First-principles data

Compound, Space group, Theory, Remark, E_f [eV per atom]
Ta2Nb2W5, #71, optB88-vdW, doubtful: it includes the strain energy of another functional's geometry, -0.07
ordered Cd0.8Zn0.2S, #44, PET-OMAD-S (machine-learned potential), -, -0.66
CoPdSi4, #166, GAM, doubtful: it includes the strain energy of another functional's geometry, -0.37
Lu2SnCl2, #164, LDA, -, -1.51
Mn6Co5Ge, #65, PBEsol, -, -0.02
MnPdCo5Ni, #38, r2SCAN, -, 0.02
HfPo, P63/mmc, PET-MAD-S 1.6 (machine-learned potential), -, -0.16
V2OH4, #12, r2SCAN+rVV10, -, -0.58
Sc2SbAsS6, #6, PET-MAD-S 1.6+D3(BJ) (machine-learned potential), -, -1.27
CaCuIn2, Cmcm, vdW-DF3-opt1, doubtful: it includes the strain energy of another functional's geometry, -0.36
W4Ni3, #8, r2SCAN, -, 0.27
ordered LiBa0.5Ca0.5P, #164, PET-MAD-S 1.6+D3(BJ) (machine-learned potential), -, -1.20
CoNi2Al2, #139, r2SCAN+rVV10, -, -0.47
MgZn2Te3, #20, r2SCAN+rVV10+SOC, doubtful: it includes the strain energy of another functional's geometry, -0.67
ordered Cs0.5Rb0.5BrF6, #166, r2SCAN, -, -1.62
MgLa2Y, #12, r2SCAN+SOC, doubtful: it includes the strain energy of another functional's geometry, -0.05